α-cristobalite SiO2(101) with 4.9 single silanols per nm², intact adsorbed NbF5, coverage 0.61 per nm² | r2SCAN on r2SCAN+rVV10 geometries | shift of the vacuum level by the adsorbate (relative to the adsorbate-free surface) 0.22 eV